zinc-blende GaN (F-43m) by hybrid DFT (HSE06) (remark: or more) -> minimum vertical separation between the two lowest conduction bands near the CBM (HSE06) 3 eV, HSE06 minimum same-k energy spacing from the lowest conduction band to the next near the conduction band minimum (up to 5 eV) 5.00 eV
β-Ga2O3 by hybrid DFT (HSE06) (remark: or more) -> minimum vertical separation between the two lowest conduction bands near the CBM (HSE06) 3 eV
zinc-blende ZnS (F-43m) by hybrid DFT (HSE06) (remark: or more) -> minimum vertical separation between the two lowest conduction bands near the CBM (HSE06) 3 eV
Ca2Sn3O8 (calcium tin oxide) (C2/m) by hybrid DFT (HSE06) (remark: or more) -> minimum vertical separation between the two lowest conduction bands near the CBM (HSE06) 3 eV